Calculated properties

Calculations on Al_Ti in an amorphous-Al₂O₃ stack between TiN(001) electrodes carrying 5.2×10¹⁴ additional O per cm² (2.0 Å from the outermost electrode layer at interface 1, site with 5 N + 1 O nearest neighbours, areal density 8.6×10¹³ cm⁻²) with LAK (remark: one site in one model; the defect moves or rebonds away from this site; includes another atom's leaving its site) yield a Bader charge of the Al atom of 2.60 e.

With r2SCAN+rVV10, we obtain for a top Al atom (originally bonded to 2 O and 2 F) carrying 3 Br (the surface has 3 F fewer) on amorphous Al₂O₃ (7.2 F nm⁻²) (surface unit cell of 1.11 nm²) (remark: a state may be metastable; one patch of a glass that a learned potential made; the surface is metastable, as it has a lower form) a Bader charge of the Al atom of 2.44 e, a total Bader charge of the ligands of -2.39 e, an outward displacement of the Al atom of 2.07 Å, a length of the Al atom's shortest bond to the surface of 1.76 Å and a number of the Al atom's remaining bonds to the surface of 1.

Calculations on a top Al atom (originally bonded to 5 F) carrying 1 Cl (the surface has 1 F fewer) on α-phase AlF₃(112̄0) (surface unit cell of 1.39 nm²) with r2SCAN+rVV10 yield a Bader charge of the Al atom of 2.61 e, an outward displacement of the Al atom of 0.00 Å, a length of the Al atom's shortest bond to the surface of 1.76 Å and a number of the Al atom's remaining bonds to the surface of 4.

Calculations on the Al_Ti substitutional defect in the TiN(001)/m-HfO₂(010)/TiN(001) heterostructure (electrode plane in contact with the oxide, interface 1, first shell of 5 N + 1 O, defect coverage 9.4×10¹³ cm⁻²) with LAK (remark: one site in one model) yield a Bader charge of the Al atom of 2.55 e.